Computed values

- bare W(110) slab, reaction Ta(NtBu)(NMe2)3 → Ta(NMe2)3* + NtBu* (Ta(NtBu)(NMe2)3 = (tert-butylimido)tris(dimethylamido)tantalum), in-plane cell area 1.13 nm²: r2SCAN+rVV10 (remark: crowded by its periodic images) Bader charge on the reacting Ta atom in the transition state 1.60 e, Bader charge on the reacting N atom in the transition state -1.30 e